DFT results

At the DFT-LDA level, the (11-20) surface of TaRu5 in P-62m shows a surface energy γ of 3.08 J m-2.

According to r²SCAN, HgCd in R-3m has a crystal density of 11.09 g cm⁻³, an energy relative to competing phases of 3 meV atom⁻¹, a cohesive energy of the solid of 0.77 eV/atom and a N(EF) of 0.33 per eV per atom.

According to r²SCAN, a Ti₄Ni₄Ge₇(310) slab in I4/mmm (no spin) has a WF of 4.52 eV.

At the HSE06 with spin-orbit coupling where it matters, at 300 K level, Cu₂CdSnTe₂S₂ in C2 (carriers: holes) shows a valence-band DOS effective mass md* from HSE06 of 0.80 mₑ.

At the r²SCAN level, V₅Al₂ in C2/m shows a highest magnetic moment on any atom of 1.27 μB, a spontaneous magnetization of 0.00 T, a magnitude of the spin polarisation P at the Fermi energy of 0.00 % and a FM stabilisation energy against the most favourable competing order of -24 meV per magnetic atom.

According to HSEsol, PbSn₃Te₄ in Pm-3m has a net magnetic moment μ of 0.00 μ_B/atom.

According to r²SCAN+rVV10, dysprosium diselenide in P4/nmm has a shear modulus of 42 GPa and a Young's modulus of elasticity of 109 GPa.

According to r²SCAN with independent particles and HSE06's gap, Mn₃Ge₅Br₁₆ in Cm (gap: HSE06, wavelength: 589, thickness: 500) has a polarization anisotropy of the absorption onset of 0.06 eV, a linear absorption coefficient at a wavelength of 589 nm of 0.00 per μm, a theoretical maximum solar cell efficiency for a film 500 nm thick of 0.2 %, an electronic contribution to the relative permittivity at the independent-particle level of 4.46 and an Abbe value of 14.5.

According to r²SCAN, Ba₁₆MnHf₇O₃₂ in P4/mmm has a highest magnetic moment on any atom of 2.56 μB, a spontaneous magnetization of 0.00 T and a FM stabilisation energy against the most favourable competing order of -2 meV per magnetic atom.

At the r²SCAN+rVV10 level, TlLuTe2 in R-3m shows a shear modulus of 23 GPa and a Young's modulus of elasticity of 58 GPa.

At the HSE level, Ag2BeSnS4 in I-42m shows an E_form of -0.51 eV/atom.

According to GGA-PBEsol, VCrGeC in P-3m1 has a shear modulus of 103 GPa and a Young's modulus of elasticity of 267 GPa.

According to r²SCAN, Ti₄Ga₃Ge₅ in I-4m2 has an E_form of -0.43 eV/atom.

According to RPA, on RPBE's structures, an ErCoC₂(111) slab in Amm2 has a RPA adsorption energy of CO of -1.99 eV.

At the r²SCAN+U level, a Sc₇V₉O₂₄(11-3) slab in P1 shows a cation-site NH₃ adsorption energy of -1.03 eV.

At the r²SCAN level, Ir₂ZrIn in I4/mmm shows a volume per atom of 17.1 Å^3/atom.

At the r²SCAN+rVV10 level, MgHg₃Se₄ in P-43m shows a crystal density of 6.93 g cm⁻³, an energy relative to competing phases of 35 meV atom⁻¹ and a cohesive energy of the solid of 2.36 eV/atom.

At the r²SCAN level, BiMoO₄ in P-1 shows a crystal density of 7.62 g cm⁻³, an energy relative to competing phases of 73 meV atom⁻¹ and a cohesive energy of the solid of 4.98 eV/atom.

According to r²SCAN+rVV10, the (10-11) surface of La2InTe in R-3m has a surface energy γ of 0.91 J m-2.

According to r²SCAN, Sr6CaHf(BO4)(BO3)5 in P1 (no spin) has a crystal density of 4.40 g cm⁻³ and a cohesive energy of the solid of 6.35 eV/atom.

According to DD-RSH-CAM with spin-orbit coupling, Zn₂GeS₄ in I-42m has a calculated Eg of 4.25 eV.

At the r²SCAN level, NiMn₂Se₄ in Fd-3m shows a bulk modulus B of 67 GPa.

According to r²SCAN+U, a MgTiMo(PO₄)₃(01-15) slab in R3c (remark: perhaps lowered by a distortion) has a surface energy γ of 0.89 J m-2.

At the r²SCAN+rVV10 level, c-boron arsenide shows a net magnetic moment μ of 0.00 μ_B/atom.

According to r²SCAN, a Sr₂Mg₇(10-14) slab in R-3m has a surface energy γ of 0.69 J m-2.

According to r²SCAN, a Na₂AgIn₂(10-11) slab in R-3m has a surface energy γ of 0.34 J m-2.

According to r²SCAN, GaIrO₄ in P2₁/c has a net magnetic moment μ of 0.00 μ_B/atom.

According to the study of adsorption in HSE06+D4 (starting from r²SCAN's structures), a hexagonal niobium diboride(0001) slab has a HSE06-D4 Ead of H of -1.37 eV.

According to HSE, In₂AlP₃ in Imm2 has a calculated minimum vertical gap between the valence and conduction bands of 2.15 eV, a calculated fundamental gap including spin–orbit effects of 2.13 eV, a crystal density of 4.07 g cm⁻³ and an energy relative to competing phases of 8 meV atom⁻¹.

At the rev-vdW-DF2 level, NbTe₃ in Cmcm shows a volume per atom of 26.4 Å^3/atom.

According to r²SCAN, InSbSe in Pm has a volume per atom of 35.0 Å^3/atom.

According to r²SCAN, interstitial S in Zr4N in Cmce has an Eb of one added S atom of 3.13 eV, a V(host + one S atom) − V(host) of 15.4 Å3 and a change in the cell's net magnetic moment due to a single sulfur interstitial of 0.00 μB.